Computed values

* amorphous Ga2O3, Ga atom (with a share of the trapped electrons; neighbours O at 2.11, 2.17 and 2.18 Å; nearest metal Ga at 3.08 Å; 3.15 Å from the defect) at interstitial H (charge -1; as a hydroxyl; nearest metals Ga at 2.5 Å, Ga at 2.6 Å, Ga at 2.9 Å, Ga at 3.2 Å and Ga at 3.2 Å): LAK ΔSCF on r2SCAN geometries (remark: not checked against measurements; a learned potential made the glass; it may ionize in a larger cell; metals trap two of the electrons; without the cell's charged background, about 0.2 eV higher per unit of positive charge) Ga 2p binding energy relative to the average for gallium in the defect-free film -1.67 eV